Simulation summary

formula; symmetry; system; theory; dNN(W–Al) at q = +3 [Å]; dNN(W–Al) at q = +2 [Å]; dNN(W–Al) at q = +1 [Å]; dNN(W–Al) at q = 0 [Å]
ordered In0.25Al0.75P; P-43m, cubic; W_{i}, ordered alloy; r²SCAN; 2.64; 2.55; 2.54; 2.52